{"compound": "Al1 Zr3", "space_group": "Pmmn", "system": "on the lattice of Zr3Sn", "method": "r2SCAN+D3(BJ)", "calculated energy band gap [eV]": 0.0, "expt.": "unstrained Al1 Zr3 (Pm-3m): band gap 0 eV (a metal, no gap)"}
{"compound": "Bi2Ti4O11", "space_group": "C2/m", "system": "+2% biaxial strain in the (001) plane, other dimensions held", "method": "HSE06 hybrid DFT", "calculated energy band gap [eV]": 3.5, "expt.": "unstrained Bi2Ti4O11 (monoclinic, C2/c): optical gap 3.24 eV (powder, UV-Vis diffuse reflectance)"}
{"compound": "S5 Se5 Sn4 Zr1", "space_group": "P3m1", "method": "HISS", "calculated energy band gap [eV]": 1.4}
{"compound": "In2 Te1", "space_group": "R-3m", "system": "at 4 GPa", "method": "HISS+SOC", "calculated energy band gap [eV]": 0.0}